## ferroelectric lithium tantalate (space group R3c)
GGA-PBE results
remark: doubtful
hole mass (harmonic mean over directions): 1.926 m_e

## Hf₂ZrS₆ (space group P-3m1)
GGA-PBE results
hole mass (harmonic mean over directions): 0.658 m_e

## Y₂ScInN₄ (space group R-3m)
GGA-PBE results
hole mass (harmonic mean over directions): 0.435 m_e
shear modulus (Hill average): 98.72 GPa
Young's modulus (Hill average): 247.3 GPa
elastic constant C11: 323.9 GPa
elastic constant C12: 98.65 GPa

## NaLiNb2O6 (space group R3), +1.5% biaxial strain in the (0001) plane, other dimensions held
PW91 results
remark: doubtful
hole mass (harmonic mean over directions): 2.688 m_e

## ordered Zr₀.₇₅Hf₀.₂₅O₂ (space group P-43m)
GGA-PBEsol results
remark: doubtful
hole mass (harmonic mean over directions): 2.265 m_e

## Cd₃SnSe₃Te (space group P3m1)
GGA-PBE results
hole mass (harmonic mean over directions): 0.447 m_e

## ordered GaP₀.₅As₀.₅ (space group P3m1)
r²SCAN results
hole mass (harmonic mean over directions): 0.179 m_e

## Pb₂HfSnO₆ (space group I4mm)
r²SCAN results
hole mass (harmonic mean over directions): 0.684 m_e

## MgLaLuO₄ (space group I4mm), at 9 GPa
GGA-PBEsol results
hole mass (harmonic mean over directions): 2.421 m_e

## cubic lead titanium oxide (space group Pm-3m), at 12 GPa
r²SCAN results
hole mass (harmonic mean over directions): 0.423 m_e

## ordered MoS₁.₅Se₀.₅ (space group Pmm2), +3.6% biaxial strain in the (010) plane
PBE+D3(BJ) results
remark: doubtful: the gap is so narrow that the bands may be inverted
hole mass (harmonic mean over directions): 0.621 m_e

## WO3 (space group P-421m), +2.4% biaxial strain in the (001) plane, other dimensions held
r²SCAN results
remark: doubtful
hole mass (harmonic mean over directions): 1.893 m_e

## Ba₂SrTi₃O₉ (space group Cmmm), +2.4% uniaxial strain along [100]
AM05 results
hole mass (harmonic mean over directions): 1.151 m_e

## beta-germanium(IV) nitride, -1% biaxial strain in the (0001) plane
BLYP results
hole mass (harmonic mean over directions): 1.794 m_e

## β-tridymite silicon dioxide (space group P6₃/mmc), -3% biaxial strain in the (11-20) plane
PBE+D3(BJ) results
remark: doubtful
hole mass (harmonic mean over directions): 1.424 m_e

## MgCdZn₂O₄ (space group P3m1), -3% uniaxial strain along [1-100], other dimensions held
GGA-PBEsol results
hole mass (harmonic mean over directions): 0.478 m_e
energy relative to the unstrained cell: 6.531 meV/atom
uniaxial stress, positive in tension: -5.137 GPa